Task: estimate the ωB97M-V//ωB97X-D3(BJ) result for the gas-phase EtCp protonolysis (EtCp)Rh(CO)2 + HCl → RhCl(CO)2 + EtCpH (EtCpH: 1-ethylcyclopentadiene) (remark: this method missed its lab check on activation energies; the saddle lies below the separated products).
Answer: enthalpic barrier at 298 K from infinitely separated reactants along the singlet reaction path 97.8 kJ/mol

Q: What does PBE0-D3(BJ)//ωB97X-D3(BJ) give for the gas-phase abstraction Rh(EtCp)(cod) + H → Rh(cyclo[C(CH2CH2)CHCHCHCH])(cod) + H2 (cod: 1,5-cyclooctadiene) (remark: the same calculation in ωB97M-V missed its lab check on activation energies)?
A: The enthalpy of the doublet transition state relative to the separated reactants at 298 K is 24.1 kJ/mol.

Q: What does ωB97M-V//ωB97X-D3(BJ) give for the homogeneous gas-phase step Cu(Me-amd) + CH3 ⟶ Cu(CH3NC(CH2)NCH3) + CH4, with Me-amd = N,N'-dimethylacetamidinate (Me-amd: N,N'-dimethylacetamidinate) (remark: this method missed its lab check on activation energies)?
A: The enthalpy of the doublet transition state relative to the separated reactants at 298 K is 42.9 kJ/mol.

Task: estimate the r2SCAN-D4//ωB97X-D3(BJ) result for the gas-phase ligand exchange PtCl2(CO)2 + SiF4 → PtClF(CO)2 + SiClF3 (remark: not checked against measurements).
Answer: enthalpic barrier at 298 K from infinitely separated reactants along the singlet reaction path 124.0 kJ/mol

Task: estimate the PBE0-D3(BJ)//ωB97X-D3(BJ) result for the gas-phase formation of Ti(CH3)2I2 and Al(CH3)2I from Ti(CH3)I3 and Al(CH3)3 via ligand exchange (remark: not checked against measurements; the saddle lies below the separated products; a lower saddle may exist).
Answer: enthalpic barrier at 298 K from infinitely separated reactants along the singlet reaction path -14.1 kJ/mol

Task: estimate the r2SCAN-D4//ωB97X-D3(BJ) result for the gas-phase abstraction Ti(N(CH3)2)2Cl2 + H → Ti(CH3NCH2)(N(CH3)2)Cl2 + H2 (remark: the same calculation in ωB97M-V missed its lab check on activation energies).
Answer: enthalpy of the doublet transition state relative to the separated reactants at 298 K -16.2 kJ/mol

Q: What does ωB97M-V//ωB97X-D3(BJ) give for the reaction of Rh(CH2CHCH2)3 with CH3CH2OH to form Rh(CH2CHCH2)2(CH3CH2O) and CH3CHCH2 in the gas phase (remark: this method missed its lab check on activation energies; the saddle lies below the separated products)?
A: The enthalpic barrier at 298 K from infinitely separated reactants along the singlet reaction path is 50.2 kJ/mol.

Task: estimate the r2SCAN-D4//ωB97X-D3(BJ) result for the gas-phase protolysis Ni(CH2CHCH2)2 + CH3C(O)OH → Ni(CH2CHCH2)(CH3C(O)O) + CH3CHCH2 (remark: the same calculation in ωB97M-V missed its lab check on activation energies).
Answer: enthalpic barrier at 298 K from infinitely separated reactants along the singlet reaction path 2.7 kJ/mol

Q: What does r2SCAN-D4//ωB97X-D3(BJ) give for the gas-phase ligand exchange InF3 + SiH2Cl2 → InHF2 + SiHCl2F (remark: not checked against measurements)?
A: The enthalpic barrier at 298 K from infinitely separated reactants along the singlet reaction path is -17.4 kJ/mol.

Task: estimate the r2SCAN-D4//ωB97X-D3(BJ) result for the gas-phase protolysis Pt(CH3O)(CH3)2Cp + CH3OH → Pt(CH3O)2(CH3)Cp + CH4 (remark: the same calculation in ωB97M-V missed its lab check on activation energies; part of the path wasn't followed, so the barrier may be higher).
Answer: enthalpic barrier at 298 K from infinitely separated reactants along the singlet reaction path 126.2 kJ/mol

Q: What does ωB97M-V//ωB97X-D3(BJ) give for the gas-phase protolysis ReCl5 + HN(CH3)2 → Re(N(CH3)2)Cl4 + HCl (remark: this method missed its lab check on activation energies; strong spin-orbit coupling is left out)?
A: The H(TS) − H(separated reactants) at 298 K on the triplet (S = 1) surface is 8.3 kJ/mol.

Q: What does PW6B95-D3(BJ)//ωB97X-D3(BJ) give for the gas-phase formation of Pt(CH2CHCH2)(CH3) and Ga(CH2CHCH2)(CH3)2 from Pt(CH2CHCH2)2 and Ga(CH3)3 via ligand exchange (remark: not checked against measurements; a lower saddle may exist)?
A: The enthalpic barrier at 298 K from infinitely separated reactants along the singlet reaction path is 43.6 kJ/mol.

Q: What does r2SCAN-D4//ωB97X-D3(BJ) give for the gas-phase abstraction Ti(N(CH3)2)2Cl2 + CH3 → Ti(CH3NCH2)(N(CH3)2)Cl2 + CH4 (remark: the same calculation in ωB97M-V missed its lab check on activation energies)?
A: The enthalpy of the doublet transition state relative to the separated reactants at 298 K is 13.7 kJ/mol.

Task: estimate the PBE0-D3(BJ)//ωB97X-D3(BJ) result for the gas-phase reaction Rh(C2H4)2(acac) + H2S → RhH(C2H4)2(acac)(SH) (acac: acetylacetonate) (remark: the same calculation in ωB97M-V missed its lab check on activation energies).
Answer: enthalpic barrier at 298 K from infinitely separated reactants along the singlet reaction path 54.6 kJ/mol

Q: What does ωB97M-V//PBE0-D3(BJ) give for the gas-phase reaction CH2CHNCCH2 → CH2CNH + C2H2 (remark: this method missed its lab check on main-group barriers)?
A: The Eyring activation enthalpy at 298 K (single step) is 365.0 kJ/mol.

Task: estimate the PBE0-D3(BJ)//ωB97X-D3(BJ) result for the gas-phase protolysis TaH3Cp2 + HBr → TaH2Cp2Br + H2 (remark: the same calculation in ωB97M-V missed its lab check on activation energies).
Answer: enthalpic barrier at 298 K from infinitely separated reactants along the singlet reaction path 48.3 kJ/mol